Calculations on Mg-Ti co-doped h-BN-like AlN (8.33% Mg, 8.33% Ti of cation sites), constrained to be planar (zero stress, one Al40Mg4Ti4N48 special quasirandom structure (SQS)) with r2SCAN+rVV10 (remark: not checked against measurements) yield an energy relative to the wurtzite phase of 131.6 meV per formula unit.

With DFT (r2SCAN), we obtain for zinc blende AlN with O on 6.25% of the anion sites and compensating vacancies on 2.08% of the cation sites (stress-free, Al47N45O3 cell) (remark: not checked against measurements) an energy relative to the wurtzite phase of 51.5 meV per formula unit.

With DFT (LDA), we obtain for rs-AlN with 4.17 cation% Ca and 2.08 cation% Ta (zero stress, one Al45Ca2TaN48 special quasirandom structure (SQS)) (remark: the same calculation in r2SCAN+rVV10 missed its lab check) an energy relative to the wurtzite phase of 186.9 meV per formula unit.

Calculations on rs-GaN with 12.5 cation% Zn and 12.5 cation% Zr (zero stress, one Ga36Zn6Zr6N48 special quasirandom structure (SQS)) with r2SCAN+rVV10 (remark: this method missed its lab check) yield an energy relative to the wurtzite phase of 592.9 meV per formula unit.

With HSE06 on r2SCAN+rVV10 geometries, we obtain for Nd-doped layered hexagonal GaN (16.7% of cation sites, layers held flat) (zero stress, one Ga40Nd8N48 special quasirandom structure (SQS)) (remark: not checked against measurements) an energy relative to the wurtzite phase of 393.2 meV per formula unit.

Calculations on zinc blende Al0.83Sc0.17N with Y on 8.33% of the cation sites (stress-free, one quasi-random Al36Sc8Y4N48 cell) with DFT (r2SCAN) (remark: not checked against measurements) yield an energy relative to the wurtzite phase of 89.4 meV per formula unit.

With r2SCAN+rVV10, we obtain for cubic zinc-blende AlN with 4.17% of the cations substituted by Li and 8.33% by Ti (zero stress, one Al42Ti4Li2N48 special quasirandom structure (SQS)) (remark: not checked against measurements) an energy relative to the wurtzite phase of 82.9 meV per formula unit.

Calculations on Lu-doped layered hexagonal Al0.83Sc0.17N (12.5% of cation sites, layers held flat) (zero stress, one Al34Sc8Lu6N48 special quasirandom structure (SQS)) with DFT-PBEsol (remark: not checked against measurements) yield an energy relative to the wurtzite phase of 86.3 meV per formula unit.

With DFT (LDA), we obtain for Mg-Hf co-doped h-BN-like GaN (16.7% Mg, 16.7% Hf of cation sites), constrained to be planar (zero stress, one Ga32Mg8Hf8N48 special quasirandom structure (SQS)) (remark: not checked against measurements) an energy relative to the wurtzite phase of 218.6 meV per formula unit.

With DFT-PBEsol, we obtain for cubic zinc-blende GaN with 25% of the cations substituted by Ca and 25% by Zr (zero stress, one Ga24Ca12Zr12N48 special quasirandom structure (SQS)) (remark: not checked against measurements) an energy relative to the wurtzite phase of 102.7 meV per formula unit.

Calculations on vacancy-compensated Y-doped rocksalt Zn0.67Mg0.33O (Y on 4.17% and vacancies on 2.08% of all cation sites) (zero stress, one Zn29Mg16Y2O48 special quasirandom structure (SQS)) with DFT (LDA) (remark: the same calculation in r2SCAN+rVV10 missed its lab check) yield an energy relative to the wurtzite phase of 16.2 meV per formula unit.

With r2SCAN+rVV10, we obtain for La-doped layered hexagonal Al0.75Sc0.25N (4.17% of cation sites, layers held flat) (zero stress, one Al34Sc12La2N48 special quasirandom structure (SQS)) (remark: not checked against measurements) an energy relative to the wurtzite phase of 174.4 meV per formula unit.

Calculations on Sc-doped GaN in the planar-constrained layered hexagonal phase (25% cation substitution, dopants sequentially filling neighboring (0001) planes) (no external stress, supercell composition Ga36Sc12N48) with DFT-PBEsol (remark: not checked against measurements) yield an energy relative to the wurtzite phase of 292.6 meV per formula unit.

With DFT (LDA), we obtain for cubic (B1) Al0.67Sc0.33N with 6.25% Ca on the cation sublattice and 2.08% compensating vacancies on the N sublattice (zero stress, one Al29Sc16Ca3N47 special quasirandom structure (SQS)) (remark: the same calculation in r2SCAN+rVV10 missed its lab check) an energy relative to the wurtzite phase of 7.1 meV per formula unit.

With r2SCAN+rVV10, we obtain for Y-doped layered hexagonal AlN (8.33% of cation sites, layers held flat) (zero stress, one Al44Y4N48 special quasirandom structure (SQS)) (remark: not checked against measurements) an energy relative to the wurtzite phase of 216.4 meV per formula unit.

With HSE06 on r2SCAN+rVV10 geometries, we obtain for Sb-doped layered hexagonal AlN (16.7% of cation sites, layers held flat) (zero stress, one Al40Sb8N48 special quasirandom structure (SQS)) (remark: not checked against measurements) an energy relative to the wurtzite phase of 270.9 meV per formula unit.